Fe₂MnNi (Fm3̄m) was studied in hybrid DFT (HSE06), where its net magnetic moment μ equals 2.89 μ_B/atom.

Within DFT (PBEsol), Cd4SSeTe2 (P-4m2) is found to have a Voigt–Reuss–Hill shear modulus of 14.63 GPa, a Young's modulus E in the Hill approximation of 39.82 GPa, an elastic constant C11 of 73.32 GPa, an elastic constant C12 of 29.42 GPa and an elastic constant C13 of 41.59 GPa.